According to SevenNet-l3i5 (machine-learned potential), PbCsClBr₂ (P4/mmm) has a G_Hill of 7.87 GPa, a Young's modulus E in the Hill approximation of 20.71 GPa, a stiffness matrix element C11 of 42.47 GPa, a stiffness matrix element C12 of 6.92 GPa, a stiffness matrix element C13 of 6.55 GPa and a stiffness matrix element C33 of 43.22 GPa.